{"compound": "Cs4Cu3Ag", "space_group": "Pmm2, no. 25", "system": "+2% biaxial strain in the (001) plane", "method": "r2SCAN", "volume per atom [Å³ per atom]": 40}
{"compound": "AuZn2AlTe4", "space_group": "I-42m, no. 121", "method": "HSE06", "bulk elastic modulus [GPa]": 51}
{"compound": "hR24-WB3", "space_group": "R-3m", "method": "r2SCAN", "volume per atom [Å³ per atom]": 9}
{"compound": "NaBeAs", "space_group": "P-6m2, no. 187", "method": "HSE06", "remark": "without LO-TO splitting", "highest Γ-point phonon frequency [cm-1]": 598}
{"compound": "CrB-type YGe", "system": "-1.6% biaxial strain in the (001) plane", "method": "rSCAN", "mean density of states in a window of roughly ±0.2 eV centred on EF [states/eV per atom]": 0.481, "Fermi-surface average of vF [10⁵ m/s]": 4.749, "energy relative to the unstrained structure [meV per atom]": 6.840, "mean in-plane stress (negative in compression) [GPa]": -3.140}
{"compound": "Ta2Nb2AsN3", "space_group": "Pmm2, no. 25", "system": "+1.6% biaxial strain in the (001) plane, other dimensions held", "method": "MACE-MPA-0 (machine-learned potential)", "remark": "doubtful: it relaxed to a cell whose proportions differ from the given one's by over 8%", "lowest optical-branch frequency at the BZ center (negative for an imaginary mode) [cm-1]": 49.65}
{"compound": "CdIn2SiO6", "space_group": "R-3, no. 148", "method": "SevenNet-l3i5 (machine-learned potential)", "remark": "without LO-TO splitting", "highest Γ-point phonon frequency [cm-1]": 695}
{"compound": "SrAuCuSi2", "space_group": "I-4m2, no. 119", "system": "+0.8% uniaxial strain along [001]", "method": "HSE06", "lowest optical-branch frequency at the BZ center (negative for an imaginary mode) [cm-1]": 75.52}
{"compound": "Zr4LiAg", "space_group": "P4/mmm, no. 123", "method": "GAM", "mean density of states in a window of roughly ±0.4 eV centred on EF [states/eV per atom]": 0.815}
{"compound": "BaPtSnGe2", "space_group": "I4mm, no. 107", "method": "HSE06", "calculated bandgap energy [eV]": 0.0}
{"compound": "CsSr2SbO", "space_group": "P4/mmm, no. 123", "method": "HSE06", "calculated minimum direct band gap [eV]": 0.413, "direction-averaged hole mass mh (harmonic mean) [m_e]": 0.230}
{"compound": "WVN", "space_group": "P3m1, no. 156", "method": "HSE06", "volume per atom [Å³ per atom]": 11}